Calculated properties

An O atom (bonded to 1 In and 2 Ga; 2.80 Å from the defect) at an O vacancy (charge +2; the missing O was bonded to 1 In, 2 Ga and 1 Zn; nearest metals Ga at 2.3 Å, In at 2.4 Å, Ga at 2.5 Å, Ga at 2.8 Å and Zn at 2.9 Å) in am-InGaZnO4 was studied in LAK on r²SCAN geometries (remark: such values missed their lab check; a learned potential made the glass), where its C_Q(¹⁷O) equals 5.42 MHz.